DFT results

NaAgO2 [C2/c] | DFT-PBEsol | enthalpy of formation -0.67 eV/atom
V2S5 [P21/m], +0.5% biaxial strain in the (001) plane | r2SCAN+D3(BJ) | a-axis lattice constant 7.555 Å | lattice constant b 4.486 Å | lattice constant c 8.347 Å | density 3.080 g/cm³ | average nearest-neighbor distance ⟨d_NN⟩ 2.151 Å | smallest first-neighbour distance of vanadium 2.025 Å; vs experimental value: unstrained V2S5 (phase not stated): density = 3 g/cm³ (288 to 298 K)
Au2In5Sn3 [P1] | PET-OMat-S (machine-learned potential) | compression modulus 45 GPa
YAsO2S [P3m1] | DFT-PBEsol | electron effective mass 0.52 m0